{"formula": "ZnCdGa4O8", "sg": "F-43m", "xc": "r2SCAN", "formation energy per atom [eV per atom]": -1.9}
{"formula": "LiTaRuSn", "sg": "F-43m", "xc": "PET-MAD-S 1.6+D3(BJ) (machine-learned potential)", "lowest zone-center optical phonon frequency (negative if imaginary) [1/cm]": 162.6, "κ_l,avg (300 K) [W/(m·K)]": 13.81, "mean phonon thermal conductivity κ_ph at 300 K, excluding phonon-isotope scattering [W/(m·K)]": 14.23}
{"formula": "Zn4VPN6", "sg": "Cm", "xc": "TASK", "average electron effective mass [mₑ]": 1.18}
{"formula": "Cu2AuSn2", "sg": "P3m1", "xc": "PBEsol", "remark": "without LO-TO splitting", "maximum zone-center phonon frequency (no LO-TO splitting) [1/cm]": 191}